Computed values

crystal & system & method & remark & trap energy E$_{T}$ − E$_{V}$ for the +3/+1 transition, with respect to the a-ZrO$_{2}$ valence band [eV] \\
\hline
an O vacancy with added H near the interface of amorphous ZrO2 on amorphous Al2O3 & 0.9 Å into the amorphous Al2O3 from interface 1 & HISS & one site in one model; the passivant doesn't stay bonded at the defect; a nearby site is lower; a lower state of another sort isn't counted; includes a wider rearrangement of the stack; its depth differs with its charge; the same calculation in HSE06 missed its lab check & 3.52 \\